## SiO2 (C2)
r2SCAN+D4 results
remark: doubtful
hole mass (harmonic mean over directions): 4.676 m_e